DFT results

SiH2N(CH3)2* → N(CH3)2* + SiH2* on the Ni/Si-terminated NiSi(010) surface (b < a < c)
functional: harmonic transition-state theory on RPBE//rev-vdW-DF2
log10 of the forward rate constant in s⁻¹ (200 °C): 11.3
log10 of the forward rate constant in s⁻¹ (300 °C): 11.6
log10 of the forward rate constant in s⁻¹ (400 °C): 11.8
log10 of the backward rate constant in s⁻¹ (300 °C, per site at unit coverages): 10.0

zinc blende GeSi, Cd-for-Si substitution (Cd(Si)), ordered host, 1×10²⁰ defects per cm³ in charge state -2, excluding free-carrier scattering
functional: PBEsol (partly with r2SCAN force constants) + T-matrix and Boltzmann transport
remark: the same calculation in r2SCAN missed its lab check on dopants that give free carriers; the real, disordered material conducts heat much less well
lattice thermal conductivity at 300 K (with only the defect's mass change): 56.5 W/(m K)
lattice thermal conductivity at 300 K (with only the defect's force-constant change): 50.3 W/(m K)